## C₁₂H₁₆MgO₈ (No. 14)
r2SCAN+rVV10 results
nearest neighbours (H–O): 0.99 Å
nearest neighbours (H–C): 1.08 Å
nearest neighbours (C–O): 1.25 Å
nearest neighbours (Mg–O): 2.01 Å

## Li₄Dy₃HoTe₈ (No. 166)
r2SCAN+rVV10 results
nearest neighbours (Li–Te): 3.02 Å
nearest neighbours (Dy–Te): 3.06 Å
nearest neighbours (Ho–Te): 3.06 Å

## Pr₆Fe₁₃Bi (No. 140)
r2SCAN meta-GGA results
nearest neighbours (Fe–Fe): 2.44 Å
nearest neighbours (Pr–Fe): 3.07 Å
nearest neighbours (Pr–Bi): 3.43 Å

## Ti₃VIr₂ (No. 164)
r2SCAN meta-GGA results
nearest neighbours (Ti–Ir): 2.62 Å
nearest neighbours (Ti–V): 2.66 Å

## Mg₈Pt₄B (No. 227)
r2SCAN meta-GGA results
nearest neighbours (Pt–B): 2.11 Å
nearest neighbours (Mg–B): 2.65 Å
nearest neighbours (Mg–Pt): 2.68 Å

## Sr₂MgPd₃Sb₄ (No. 115)
r2SCAN meta-GGA results
nearest neighbours (Pd–Sb): 2.67 Å
nearest neighbours (Mg–Sb): 2.82 Å
nearest neighbours (Sr–Sb): 3.51 Å

## La3Rh7As4 (C2/m)
r2SCAN meta-GGA results
nearest neighbours (Rh–As): 2.48 Å
nearest neighbours (La–Rh): 2.97 Å
nearest neighbours (La–As): 2.99 Å

## Ba₂MgAu₃Sn₄ (No. 115)
r2SCAN meta-GGA results
nearest neighbours (Au–Sn): 2.75 Å
nearest neighbours (Mg–Sn): 2.87 Å
nearest neighbours (Ba–Sn): 3.63 Å

## MgZrRhAl (F-43m)
r2SCAN meta-GGA results
nearest neighbours (Mg–Al): 2.78 Å
nearest neighbours (Mg–Zr): 2.78 Å
nearest neighbours (Zr–Rh): 2.78 Å

## Ba₂Au₃In₅ (No. 72)
r2SCAN meta-GGA results
nearest neighbours (Au–In): 2.76 Å
nearest neighbours (Ba–In): 3.58 Å

## Ti2Pd5Au (Pbam)
r2SCAN meta-GGA results
nearest neighbours (Ti–Pd): 2.71 Å
nearest neighbours (Pd–Pd): 2.76 Å
nearest neighbours (Pd–Au): 2.77 Å

## Gd2W2O7 (I41/a)
r2SCAN+U results
nearest neighbours (W–O): 2.02 Å
nearest neighbours (Gd–O): 2.25 Å

## Sr2AuSi (P21/m)
r2SCAN meta-GGA results
nearest neighbours (Au–Si): 2.58 Å
nearest neighbours (Sr–Au): 3.16 Å

## LiCu₅F₁₂ (No. 65)
r2SCAN meta-GGA results
nearest neighbours (Cu–F): 1.88 Å
nearest neighbours (Li–F): 2.00 Å

## C₁₂H₁₉Cl₃N₂O (No. 1)
r2SCAN+rVV10 results
nearest neighbours (H–Cl): 2.08 Å

## Mg₆RhIr (No. 25)
r2SCAN meta-GGA results
nearest neighbours (Mg–Mg): 2.77 Å
nearest neighbours (Mg–Ir): 2.81 Å
nearest neighbours (Mg–Rh): 2.83 Å

## ScZr₄Zn₅ (No. 123)
r2SCAN meta-GGA results
nearest neighbours (Sc–Zn): 2.86 Å
nearest neighbours (Zr–Zn): 2.88 Å

## Mg₂ScPaN₄ (No. 10)
r2SCAN meta-GGA results
nearest neighbours (Pa–N): 2.22 Å
nearest neighbours (Sc–N): 2.23 Å
nearest neighbours (Mg–N): 2.29 Å

## CdMnGeCl6 (P42nm)
r2SCAN+U+rVV10 results
nearest neighbours (Mn–Cl): 2.53 Å
nearest neighbours (Cd–Cl): 2.62 Å
nearest neighbours (Ge–Cl): 2.64 Å

## La₅PdTe₄ (No. 139)
r2SCAN+rVV10 results
nearest neighbours (La–Pd): 2.87 Å
nearest neighbours (La–Te): 3.22 Å

## CaPb₃Br₈ (No. 166)
r2SCAN+rVV10 results
nearest neighbours (Ca–Br): 2.92 Å
nearest neighbours (Pb–Br): 3.03 Å

## Ag₇In₄Ga (No. 12)
r2SCAN meta-GGA results
nearest neighbours (Ag–Ga): 2.74 Å
nearest neighbours (Ag–In): 2.79 Å
nearest neighbours (Ag–Ag): 2.87 Å

## U₃Co₂Si₇ (No. 65)
r2SCAN meta-GGA results
nearest neighbours (Co–Si): 2.24 Å
nearest neighbours (U–Si): 2.82 Å

## Y₂MnCoGe₂C (No. 8)
r2SCAN meta-GGA results
nearest neighbours (Co–C): 1.81 Å
nearest neighbours (Mn–C): 1.86 Å
nearest neighbours (Co–Ge): 2.40 Å
nearest neighbours (Mn–Ge): 2.44 Å
nearest neighbours (Y–C): 2.57 Å

## RbNiRhF₆ (No. 149)
r2SCAN+U results
nearest neighbours (Rh–F): 1.99 Å
nearest neighbours (Ni–F): 2.02 Å
nearest neighbours (Rb–F): 2.78 Å

## CaPd₅Sn (No. 123)
r2SCAN meta-GGA results
nearest neighbours (Pd–Sn): 2.64 Å
nearest neighbours (Ca–Pd): 2.90 Å

## LaMgGa₄ (No. 191)
r2SCAN meta-GGA results
nearest neighbours (Ga–Ga): 2.61 Å
nearest neighbours (Mg–Ga): 2.97 Å
nearest neighbours (La–Ga): 3.32 Å

## CoNi₂Pt (No. 139)
r2SCAN meta-GGA results
nearest neighbours (Co–Pt): 2.56 Å
nearest neighbours (Ni–Ni): 2.56 Å

## Ba₂RhCuSb₂ (No. 187)
r2SCAN+rVV10 results
nearest neighbours (Cu–Sb): 2.60 Å
nearest neighbours (Rh–Sb): 2.60 Å
nearest neighbours (Ba–Rh): 3.57 Å

## C₁₂H₁₂CrO₆ (No. 161)
r2SCAN+rVV10 results
nearest neighbours (H–C): 1.08 Å
nearest neighbours (C–O): 1.17 Å
nearest neighbours (Cr–C): 1.81 Å

## Mg₂Pd₆Pt (No. 136)
r2SCAN meta-GGA results
nearest neighbours (Mg–Pd): 2.73 Å
nearest neighbours (Pd–Pt): 2.75 Å

## ScPt2Si3 (C2/m)
r2SCAN meta-GGA results
nearest neighbours (Pt–Si): 2.31 Å
nearest neighbours (Sc–Pt): 3.00 Å